First-principles data

reaction Hf(N(CH3)2)Cp(NH)* + H* → HfCp(NH)* + HN(CH3)2* on Hf/N-terminated HfN(100)
functional: r2SCAN+rVV10//rev-vdW-DF2
remark: the same calculation in rev-vdW-DF2 missed its lab check; a lower minimum lies just before the saddle
barrier height from the separately adsorbed reactants: 2.15 eV

amorphous In-Zn mixed oxide with a molar In-to-Zn ratio of 2:1, O atom (bonded to 4 In; 2.62 Å from the defect) at interstitial H (charge -1; as H on metal; nearest metals In at 1.8 Å, In at 1.9 Å, In at 3.0 Å, In at 3.4 Å and Zn at 3.7 Å)
functional: HSE06 on r2SCAN geometries
remark: such values missed their lab check; a learned potential made the glass; usually not the lowest form at this charge; includes a lasting rearrangement of the glass
electric quadrupole coupling constant C_Q of the O-17 nucleus: -1.42 MHz

F-doped amorphous Ga-Zn-O (one F_O, Ga:Zn = 1:5), site-averaged, EF at the CBM, relative to ½F2 and ½O2
functional: DFT-r2SCAN
remark: a learned potential made the glass; not checked against measurements
E_f (q = +1): -0.89 eV

B- and P-doped silica glass with B:P:Si = 3:2:14 (simulated as Si28B6P4O75), reaction Si-O + CH3OH → Si-OCH3 + H-O of one molecule with one Si-O bond, one site selected for a low-lying product, d(Si–O) = 1.64 Å, ∠Si–O–P = 137°, attacked Si with 4 O neighbors, leaving O with 1 P and 1 Si
functional: transition-state theory on r2SCAN+rVV10
remark: not checked against measurements; the glass is a bond-switching model; no tunnelling or back reaction
lg A at 900 °C (prefactor A in s⁻¹, incl. ZPVE contribution): 11.3

zircon-type ZrSiO4, palladium in an interstitial position (Pd_i), in the most stable geometry along its diffusion pathway
functional: DFT-PBEsol
remark: a rival form or path lies close; not checked against measurements
lowest principal value of the force dipole tensor at defect charge q = 0 (positive when it dilates the crystal): 11.7 eV
median of the three elastic dipole tensor eigenvalues for the defect with charge 0 (positive when the crystal tends to expand): 13.0 eV
largest principal value of the elastic dipole tensor in charge state 0 (positive for lattice expansion): 16.1 eV

N substituting for O near the a-Al2O3/a-InGa3Zn2O8 interface, d = 6.3 Å from interface 1 into a-InGa3Zn2O8, first shell 1 Ga / 2 In / 1 Zn
functional: DFT-HSE06
remark: one site in one model; a metastable level; the glass itself may hold the carrier; includes a wider rearrangement of the stack; not converged with the cell's size; its depth differs with its charge; this method missed its lab check
+2/+1 trap level above the valence band edge of amorphous InGa3Zn2O8: 2.15 eV
conduction band minimum of amorphous InGa3Zn2O8 minus the (+2/+1) charge transition level: 0.71 eV
+2/+1 trap level above the valence band edge of amorphous Al2O3: 1.93 eV
conduction band minimum of amorphous Al2O3 minus the (+2/+1) charge transition level: 3.51 eV

zinc-blende AlAs (F-43m), interstitial Au, in the lowest form on its migration path
functional: DFT-HSE06
remark: a rival form or path lies close; not checked against measurements
min eig(Pij), elastic dipole tensor, q = +1, EF − E_VBM = 0 (positive for expansion): 7.5 eV
second-largest principal value of the elastic dipole tensor Pij at q = +1 with the Fermi level at the valence band edge (positive sign for expansion): 9.3 eV
elastic dipole tensor, max. principal value (q = +1, EF at VBM, > 0 for expansion): 9.3 eV

B-Ta2O5 (C2/c), cobalt in an interstitial position (Co_i)
functional: DFT-HSE06
remark: a lower state may be missing; a charge may not be stable; the carriers may be the host's own; a further charge may be stable; this method missed its lab check
upper limit of the stable charge-state range: 5 e

the transition state for diffusion of Si into the Ir(111) surface, 1.7 Si atoms/nm², between its most stable site on the surface and that 2.15 to 4.3 Å deep
functional: rev-vdW-DF2
remark: the saddle leads to a state with a displaced host atom
maximum displacement of the host atoms: 0.69 angstrom
lattice distortion energy of the host: 4.11 eV

am-Ga2O3, O atom (neighbours Ga at 1.83 Å (which has 4 O), Ga at 1.85 Å (4 O), Ga at 1.86 Å (5 O); 2.79 Å from the defect) at an O vacancy (charge +2; the missing O was bonded to 2 Ga; nearest metals Ga at 2.5 Å, Ga at 2.9 Å, Ga at 3.2 Å, Ga at 3.4 Å and Ga at 3.6 Å), 1 eV line broadening, absolute energy scale set by the measured peak of ZnO
functional: r2SCAN with a full core hole
remark: such values missed their lab check; a learned potential made the glass; includes a lasting rearrangement of the glass
rising-edge energy at 0.25 Mb in the O K-edge absorption spectrum: 533.46 eV
O K-edge XAS centroid (528–548 eV): 538.98 eV
E_peak (O K-edge XAS, peak 1 of 3): 535.0 eV
O K-edge XAS peak position (peak 2 of 3): 537.4 eV
oxygen K-edge NEXAFS peak position (3rd peak out of 3): 541.3 eV

adsorbate-free Ta(110), Mo atom (bonded to 4 Ta of the surface) of reacted MoCl5 (split into Mo (on Ta) and 5 × Cl (on Ta)), θ = 0.81 nm⁻²
functional: r2SCAN on r2SCAN+rVV10 geometries
remark: other products may be lower
ground-state QTAIM charge of Mo: -0.38 e
q_Bader(Mo) with the core hole (hole charge included): -0.66 e
change in adsorbate Bader electron population from the ground state to the core-hole state (overestimates electron transfer): 1.27

alpha-quartz SiO2, pair made of a substitutional sulfur impurity at the oxygen site and copper in an interstitial position (S_O–Cu_i), charge 0, spin 1/2, about C1 symmetry, nucleus: O with 2 Si at 1.62 to 1.63 Å, 4.48 Å from the atom with the most spin
functional: DFT-HSE06
remark: this charge is never the stable one
smallest-magnitude principal value of the ¹⁷O hyperfine tensor: -3.58 MHz
oxygen-17 hyperfine interaction tensor eigenvalue with the middle absolute value: -3.68 MHz
oxygen-17 hyperfine interaction tensor eigenvalue farthest from zero: -10.2 MHz
core spin-polarisation contribution to A_iso(¹⁷O): 1.59 MHz